Calculated properties

[HSE06 on r2SCAN geometries] In-Ga-O in the amorphous phase (In:Ga at. ratio 1:5), Ga atom (bonded to 4 O; to 5 O without the defect; 2.28 Å from the defect) at an O vacancy holding one H (charge +1; as H on metal; the missing O was bonded to 1 In and 2 Ga; nearest metals Ga at 1.7 Å, In at 2.1 Å, Ga at 2.3 Å, Ga at 3.2 Å and Ga at 3.4 Å) (remark: such values missed their lab check; a learned potential made the glass): nuclear quadrupole coupling constant C_Q of ⁷¹Ga = 23.2 MHz
[HSE06 on r2SCAN geometries] Ga-Zn-O in the amorphous phase (Ga:Zn at. ratio 5:1), Ga atom (bonded to 4 O at 1.82 to 1.91 Å), pristine, quenched model 8 (remark: such values missed their lab check; a learned potential made the glass): nuclear quadrupole coupling constant C_Q of ⁷¹Ga = 21.7 MHz
[r2SCAN] In-Ga-O in the amorphous phase (In:Ga at. ratio 1:2), Ga atom (bonded to 4 O; 3.16 Å from the defect) at interstitial H (charge -1; as H on metal; nearest metals In at 1.8 Å, In at 2.0 Å, Ga at 2.7 Å, Ga at 2.9 Å and Ga at 3.0 Å) (remark: such values missed their lab check; a learned potential made the glass; usually not the lowest form at this charge): nuclear quadrupole coupling constant C_Q of ⁷¹Ga = 13.8 MHz, asymmetry parameter of the nuclear quadrupole interaction = 0.17
[r2SCAN] Ga-Zn-O in the amorphous phase (Ga:Zn at. ratio 2:1), Ga atom (bonded to 5 O at 1.85 to 2.24 Å), pristine, quenched model 6 (remark: such values missed their lab check; a learned potential made the glass): nuclear quadrupole coupling constant C_Q of ⁷¹Ga = -14.7 MHz, asymmetry parameter of the nuclear quadrupole interaction = 0.48
[HSE06 on r2SCAN geometries] Ga-Zn-O in the amorphous phase (Ga:Zn at. ratio 1:1), Ga atom (bonded to 4 O; 2.84 Å from the defect) at an O vacancy holding one H (charge +1; as H on metal; the missing O was bonded to 1 Ga and 2 Zn; nearest metals Zn at 1.6 Å, Zn at 1.9 Å, Ga at 2.8 Å, Ga at 3.2 Å and Ga at 3.4 Å) (remark: such values missed their lab check; a learned potential made the glass; includes a lasting rearrangement of the glass): nuclear quadrupole coupling constant C_Q of ⁷¹Ga = -19.3 MHz
[LAK on r2SCAN geometries] In-Ga-Zn oxide (amorphous, 1:4:1 metal atomic ratio), Ga atom (bonded to 4 O; 2.99 Å from the defect) at an O vacancy holding one H (charge +1; as H on metal; the missing O was bonded to 2 Ga and 1 Zn; nearest metals Zn at 1.6 Å, Ga at 1.7 Å, Ga at 3.1 Å, Ga at 3.1 Å and Ga at 3.3 Å) (remark: such values missed their lab check; a learned potential made the glass): nuclear quadrupole coupling constant C_Q of ⁷¹Ga = 11.3 MHz